Simulation summary

Crystal & Case & Theory & Remark & Result \\
\hline
W(110) (clean surface) & reaction [CH3O3S]* + Mo(CO)6 → [CH3O3S]Mo(CO)5* + CO at a full inhibitor layer of methanesulfonic acid (bound by MeSO3H → CH3SO3* + ½ H2; 6.1 per nm²), 1.48 nm² cell & r2SCAN+rVV10 & not checked against measurements & transition-state level, with the zero of energy at the separated reactants 0.88 eV; transition-state energy relative to the adsorbed state 1.25 eV; reaction energy from the separated reactants to the adsorbed products 0.44 eV; E(separated products) − E(separated reactants) 0.62 eV \\
bare TiN(100) & reaction Ru(tmm)(CO)3 → Ru(tmm)(CO)2* + CO* (Ru(tmm)(CO)3 = tricarbonyl(trimethylenemethane)ruthenium) at a full inhibitor layer of CF3COOH (bound by CF3COOH → C2O2F3* + ½ H2; 5.6 per nm²), less one molecule per cell,, 1.78 nm² cell & rev-vdW-DF2//r2SCAN+rVV10 & not checked against measurements; from a constrained structure, not a true saddle & transition-state level, with the zero of energy at the separated reactants 0.92 eV; ΔETS, inhibited minus uninhibited surface, each at its best site 1.21 eV \\
bare Mo(110) & reaction C4H10O3P* + H2O → BuPO3H2 + OH* at a full inhibitor layer of butylphosphonic acid (bound by BuPO3H2 → PC4H10O3* + ½ H2; 5.9 per nm²), 1.54 nm² cell & r2SCAN+rVV10 & this method missed its lab check on layers' densities and losses; a higher saddle may lie on the way & transition-state level, with the zero of energy at the separated reactants 0.54 eV \\
a-SiO2 with a surface OH coverage of 4.1 per nm² & reaction O-H* + HfCp2Me2 → O-Hf(C5H5)2Me* + CH4 (HfCp2Me2 = bis(cyclopentadienyl)dimethylhafnium) at a full inhibitor layer of butylphosphonic acid (bound by BuPO3H2 + OH* → PC4H10O3* + H2O; 3.4 per nm²), less one molecule per cell,, 1.45 nm² cell & rev-vdW-DF2//r2SCAN+rVV10 & not checked against measurements; a higher saddle may lie on the way; one patch of a glass that a learned potential made; the slab has a lower form & transition-state level, with the zero of energy at the separated reactants 0.14 eV; transition-state energy relative to the adsorbed state 0.90 eV; ΔETS, inhibited minus uninhibited surface, each at its best site 0.86 eV \\